DFT results

Pr2Co2I [P63/mmc, No. 194] by r²SCAN+rVV10 → unscreened plasma energy of free electrons 2.25 eV, least unscreened plasma energy over polarisations 1.55 eV, lowest plasmon 13.83 eV, sunlight absorbed by an opaque piece 54 %, daylight through a 10 nm film 31 %, width of hyperbolic range 0.00 eV
TaPd7Pt4 [P-1, No. 2] by r²SCAN → volume 15.2 Å³/atom
SrEuTcH6 [F-43m, No. 216] by r²SCAN → site moments (Eu) 6.59 μB, site moments (Tc) -0.35 μB
Nb4C3P [P63/mmc, No. 194] by r²SCAN → mean Bader charge (Nb) 1.69 e, mean Bader charge (C) -1.84 e, mean Bader charge (P) -1.25 e
K2CuMgCl5 [Cmc21, No. 36] by r²SCAN+rVV10 → electron mass (along a) 0.36 m_e, electron mass (along c) 0.44 m_e, electron mass (along b) 0.49 m_e
LaInGe [Cmcm, No. 63] by r²SCAN → mean interband ε2 from 800 to 2500 nm 22
Y2ZnRhO6 [P21/c, No. 14] by r²SCAN → field gradient Vzz (Rh) -16.9 ×10²¹ V/m², field gradient's asymmetry (Rh) 0.17
Sc2Hf2Zr5 [C2/m, No. 12] by r²SCAN → unscreened plasma energy of free electrons 3.70 eV, least unscreened plasma energy over polarisations 3.07 eV, lowest plasmon 15.84 eV, plasmonic quality −ε1/ε2 at 633 nm 0.38, sunlight absorbed by an opaque piece 37 %, daylight through a 10 nm film 29 %